DFT results

We ran vdW-DF-C09 on Mn6Zn2CN (Fm-3m) (remark: doubtful: it includes the strain energy of another functional's geometry) and found that its E_mix (ref. Mn₃ZnC and Mn₃ZnN, both Pm-3m) is 22.77 meV/atom.